Task: estimate the r²SCAN + T-matrix and Boltzmann transport result for Fe_Si in 4H-SiC (4H, hex. Si site, net charge +1, 1 unpaired spin, excl. free-carrier scattering, orientation avg.) (remark: this method missed its lab check on dopants that give free carriers; the defect's scattering is probably a little low; leaves out scattering by the defect's spin or reorientation).
Answer: lattice thermal conductivity at 300 K (1e17 defects/cm³) 428 W/(m K), lattice thermal conductivity at 300 K (1e18 defects/cm³) 421 W/(m K), lattice thermal conductivity at 300 K (1e19 defects/cm³) 371 W/(m K), lattice thermal conductivity at 300 K (1e20 defects/cm³) 234 W/(m K) and lattice thermal conductivity at 300 K (1e21 defects/cm³) 110 W/(m K)